Calculated properties

- GaMgZn(010) slab (space group No. 12), 8.5 Å film: HSE06 (remark: doubtful) electronic DOS in a window of about ±0.2 eV centered on the Fermi energy 0.376 states/eV per atom
- Ag₂NbPd₉ (space group No. 123), lithium dopant on a silver site (LiAg), 1 in 4: LDA electronic DOS in a window of about ±0.4 eV centered on the Fermi energy 0.847 states/eV per atom
- Al₂GaZr (space group No. 123), neutral zirconium self-interstitial (Zrᵢ), 32-atom cell: LAK electronic DOS in a window of about ±0.4 eV centered on the Fermi energy 0.413 states/eV per atom
- Au₂CuSn₃(100) slab (space group No. 12), 19.5 Å film: r2SCAN E_vac − EF 4.61 eV